DFT results

CdO (R3m), +2% uniaxial strain along [0001], other dimensions held
functional: PET-OMat-S+D3(BJ) (machine-learned potential)
frequency of the lowest Γ-point optical mode (negative values denote imaginary frequencies): 51.80 cm⁻¹

tetragonal Ba4Hf3O10 (I4/mmm, No. 139), +1.5% shear strain between [100] and [001]
functional: DFT (r2SCAN)
frequency of the lowest Γ-point optical mode (negative values denote imaginary frequencies): 51.96 cm⁻¹

inverse spinel magnesium orthostannate (Imma, No. 74)
functional: DFT (PBEsol)
frequency of the lowest Γ-point optical mode (negative values denote imaginary frequencies): 116.6 cm⁻¹
lattice thermal conductivity at 300 K, averaged over x, y and z: 21.60 W m-1 K-1
mean κ_lat of the monoisotopic crystal at T = 300 K: 22.40 W m-1 K-1

L12 CrNi3 (Pm-3m), +1% uniaxial strain along [001]
functional: DFT (PBEsol)
frequency of the lowest Γ-point optical mode (negative values denote imaginary frequencies): 214.4 cm⁻¹